First-principles data

formula, symmetry, system, method, remark, maximum zone-center phonon frequency (no LO-TO splitting) [cm-1]
Pb2SnSTe2, P-3m1, -, PET-OMat-S (machine-learned potential), without LO-TO splitting, 172
Sn3Si2Ge, Imm2, -1.5% biaxial strain in the (001) plane, r²SCAN, without LO-TO splitting, 393
iridium platinum germanide (IrPtGe), F-43m, -, DFT-LDA, without LO-TO splitting, 259
calcium manganese fluoride (CaMnF6), R-3, -3% uniaxial strain along [0001], SevenNet-l3i5 (machine-learned potential), without LO-TO splitting, 596
TaZrWMo intermetallic, P4mm, -, HSE, without LO-TO splitting, 224
Hf3V2In intermetallic, Cmmm, -, r²SCAN, without LO-TO splitting, 215
CuSiAsSe, R3m, -, r²SCAN, without LO-TO splitting, 457
Hf4Co intermetallic, I4/m, at 6 GPa, SevenNet-0 (machine-learned potential), without LO-TO splitting, 131
ordered Al0.4Sc0.6N, C2/m, -, PET-MAD-S 1.6 (machine-learned potential), without LO-TO splitting, 750
SrNb2O6, C2/m, -, r²SCAN, without LO-TO splitting, 858
mercury beryllium sulfide (Hg2Be3S5), R3m, -, r²SCAN, without LO-TO splitting, 653
HgZn3SeTe3, Pmm2, -, Stillinger-Weber (force field), without LO-TO splitting, 305